First-principles data

Within HSE, Ag2Al3HfNiTi2 (Amm2) is found to have a computed band-gap energy of 0.00 eV.